First-principles data

YMn2O4 [I41/a] / DFT-PBE (remark: not the ground state) / density: 5.466 g/cm³ / mean distance to the nearest neighbour: 1.978 Å / lattice constant a: 5.717 Å / lattice constant c: 9.768 Å / shortest distance from Mn to another atom: 1.915 Å
SnPb3Te4 [Pm-3m, cubic] / DFT-PBEsol / density: 7.959 g/cm³ / mean distance to the nearest neighbour: 3.195 Å / lattice constant a: 6.390 Å / mean distance from the Te site to its 6 nearest neighbours: 3.195 Å
IrO2 [P42/mnm] / DFT-r2SCAN / density: 11.54 g/cm³ / mean distance to the nearest neighbour: 1.968 Å / lattice constant a: 4.507 Å / lattice constant c: 3.178 Å / shortest distance from Ir to another atom: 1.968 Å [measured: density = 11.7 g/cm³, a = 4.49, c = 3.14 Å (rutile)]
SbGaAsN [I2_12_12_1, orthorhombic] / DFT-PBEsol / density: 5.980 g/cm³ / mean distance to the nearest neighbour: 2.184 Å / lattice constant a: 4.889 Å / lattice constant b: 5.601 Å / lattice constant c: 11.37 Å / mean distance from the Sb site to its 2 nearest neighbours: 2.378 Å
CoCu [Pm-3m, cubic] / DFT-PBEsol / density: 9.359 g/cm³ / mean distance to the nearest neighbour: 2.417 Å / lattice constant a: 2.791 Å / shortest distance from Cu to another atom: 2.417 Å
Ca2TiSnO6 [P4/mmm, tetragonal] / DFT-PBEsol / density: 4.671 g/cm³ / mean distance to the nearest neighbour: 2.092 Å / lattice constant a: 3.940 Å / lattice constant c: 7.846 Å / mean distance from the Ca site to its 12 nearest neighbours: 2.783 Å
ordered SnS0.2Te0.8 [I4/mmm, tetragonal] / DFT-PBE / density: 6.000 g/cm³ / mean distance to the nearest neighbour: 3.068 Å / lattice constant a: 4.471 Å / lattice constant c: 31.46 Å / mean distance from the Sn site to its 6 nearest neighbours: 3.159 Å
ordered ZrS1.5Se0.5 [P3m1, trigonal] / rev-vdW-DF2 / density: 4.225 g/cm³ / mean distance to the nearest neighbour: 2.587 Å / lattice constant a: 3.685 Å / lattice constant c: 23.90 Å / mean distance from the Zr site to its 6 nearest neighbours: 2.599 Å
Sr4Bi2PN [Amm2, orthorhombic] / DFT-r2SCAN / density: 5.458 g/cm³ / mean distance to the nearest neighbour: 2.878 Å / lattice constant a: 5.642 Å / lattice constant b: 4.085 Å / lattice constant c: 21.47 Å / mean distance from the Bi site to its 2 nearest neighbours: 3.187 Å
Ta3Ru8Al [R3m, rhombohedral] / DFT-PBEsol / density: 12.71 g/cm³ / mean distance to the nearest neighbour: 2.640 Å / lattice constant a: 5.037 Å / lattice constant c: 24.58 Å / mean distance from the Ta site to its 16 nearest neighbours: 2.984 Å
AlSe [I4/mcm] / DFT-r2SCAN / density: 3.692 g/cm³ / mean distance to the nearest neighbour: 2.548 Å / lattice constant a: 7.957 Å / lattice constant c: 6.021 Å / mean distance from the Al site to its first shell of neighbours: 3.017 Å
Zn5Sb [R32, rhombohedral] / DFT-PBE / density: 6.264 g/cm³ / mean distance to the nearest neighbour: 2.668 Å / lattice constant a: 4.487 Å / lattice constant c: 20.46 Å / mean distance from the Sb site to its 6 nearest neighbours: 2.822 Å
CoN2 [P-3m1] / rev-vdW-DF2 / density: 5.696 g/cm³ / mean distance to the nearest neighbour: 1.886 Å / lattice constant a: 2.748 Å / lattice constant c: 3.875 Å / mean distance from the N site to its 3 nearest neighbours: 1.886 Å
CdZn5S6 [P3m1, trigonal] / DFT-PBE / density: 4.145 g/cm³ / mean distance to the nearest neighbour: 2.371 Å / lattice constant a: 3.894 Å / lattice constant c: 19.28 Å / mean distance from the S site to its 4 nearest neighbours: 2.395 Å
SnPbGe2 [Pmm2, orthorhombic] / DFT-PBEsol / density: 8.190 g/cm³ / mean distance to the nearest neighbour: 2.837 Å / lattice constant a: 5.446 Å / lattice constant b: 5.573 Å / lattice constant c: 3.147 Å / mean distance from the Pb site to its 6 nearest neighbours: 3.049 Å
Zn3SSe2 [P4/nmm, tetragonal] / rev-vdW-DF2 / density: 4.989 g/cm³ / mean distance to the nearest neighbour: 2.473 Å / lattice constant a: 4.074 Å / lattice constant c: 15.49 Å / mean distance from the Zn site to its 8 nearest neighbours: 2.686 Å